According to binary-encounter-Bethe (BEB) theory on Hartree-Fock orbitals with an ωB97M-V threshold, gaseous MoOI2 (name: diiodooxomolybdenum) (remark: not checked against measurements; its ionization threshold is unsure; Hartree-Fock's electronic state may differ from DFT's) has a total electron-impact ionization cross section at 10 eV of 0.115 Å², a total electron-impact ionization cross section at 12 eV of 1.13 Å², a total electron-impact ionization cross section at 15 eV of 3.73 Å², a total electron-impact ionization cross section at 20 eV of 7.48 Å², a total electron-impact ionization cross section at 30 eV of 11.9 Å² and a total electron-impact ionization cross section at 50 eV of 14.7 Å².

According to binary-encounter-Bethe (BEB) theory on Hartree-Fock orbitals with an ωB97M-V threshold, gaseous CHFI2 (name: fluorodiiodomethane) (remark: not checked against measurements) has a total electron-impact ionization cross section at 10 eV of 0.112 Å², a total electron-impact ionization cross section at 12 eV of 1.19 Å², a total electron-impact ionization cross section at 15 eV of 3.34 Å², a total electron-impact ionization cross section at 20 eV of 6.30 Å², a total electron-impact ionization cross section at 30 eV of 9.93 Å² and a total electron-impact ionization cross section at 50 eV of 12.4 Å².

According to binary-encounter-Bethe (BEB) theory on Hartree-Fock orbitals with an ωB97M-V threshold, gaseous GeFBr2 (name: dibromofluorogermyl radical) (remark: not checked against measurements) has a total electron-impact ionization cross section at 10 eV of 0.0324 Å², a total electron-impact ionization cross section at 12 eV of 0.246 Å², a total electron-impact ionization cross section at 15 eV of 1.76 Å², a total electron-impact ionization cross section at 20 eV of 4.43 Å², a total electron-impact ionization cross section at 30 eV of 7.95 Å² and a total electron-impact ionization cross section at 50 eV of 10.6 Å².

According to binary-encounter-Bethe (BEB) theory on Hartree-Fock orbitals with an ωB97M-V threshold, gaseous InCl(PH3) (name: chloro(phosphine)indium) (remark: not checked against measurements) has a total electron-impact ionization cross section at 10 eV of 0.261 Å², a total electron-impact ionization cross section at 12 eV of 1.03 Å², a total electron-impact ionization cross section at 15 eV of 2.87 Å², a total electron-impact ionization cross section at 20 eV of 5.99 Å², a total electron-impact ionization cross section at 30 eV of 9.57 Å² and a total electron-impact ionization cross section at 50 eV of 12.2 Å².

At the binary-encounter-Bethe (BEB) theory on Hartree-Fock orbitals with an ωB97M-V threshold level, gaseous LaHCl2 (name: dichlorohydridolanthanum) (remark: not checked against measurements; Hartree-Fock's electronic state may differ from DFT's) shows a total electron-impact ionization cross section at 10 eV of 0.0821 Å², a total electron-impact ionization cross section at 12 eV of 0.530 Å², a total electron-impact ionization cross section at 15 eV of 2.65 Å², a total electron-impact ionization cross section at 20 eV of 5.77 Å², a total electron-impact ionization cross section at 30 eV of 9.22 Å² and a total electron-impact ionization cross section at 50 eV of 11.9 Å².

According to binary-encounter-Bethe (BEB) theory on Hartree-Fock orbitals with an ωB97M-V threshold, gaseous RhH(CO) (name: carbonylhydridorhodium) (remark: not checked against measurements; Hartree-Fock's electronic state may differ from DFT's) has a total electron-impact ionization cross section at 10 eV of 0.269 Å², a total electron-impact ionization cross section at 12 eV of 0.779 Å², a total electron-impact ionization cross section at 15 eV of 1.91 Å², a total electron-impact ionization cross section at 20 eV of 3.68 Å², a total electron-impact ionization cross section at 30 eV of 6.32 Å² and a total electron-impact ionization cross section at 50 eV of 8.51 Å².

At the binary-encounter-Bethe (BEB) theory on Hartree-Fock orbitals with an ωB97M-V threshold level, gaseous C2HCl3 (name: trichloroethylene) (remark: not checked against measurements) shows a total electron-impact ionization cross section at 10 eV of 0.0771 Å², a total electron-impact ionization cross section at 12 eV of 0.392 Å², a total electron-impact ionization cross section at 15 eV of 1.50 Å², a total electron-impact ionization cross section at 20 eV of 4.29 Å², a total electron-impact ionization cross section at 30 eV of 8.42 Å² and a total electron-impact ionization cross section at 50 eV of 11.9 Å².

According to binary-encounter-Bethe (BEB) theory on Hartree-Fock orbitals with an ωB97M-V threshold, gaseous MoSF3 (name: trifluorosulfidomolybdenum) (remark: not checked against measurements; Hartree-Fock's electronic state may differ from DFT's) has a total electron-impact ionization cross section at 10 eV of 0.0658 Å², a total electron-impact ionization cross section at 12 eV of 0.211 Å², a total electron-impact ionization cross section at 15 eV of 0.714 Å², a total electron-impact ionization cross section at 20 eV of 2.08 Å², a total electron-impact ionization cross section at 30 eV of 5.00 Å² and a total electron-impact ionization cross section at 50 eV of 7.85 Å².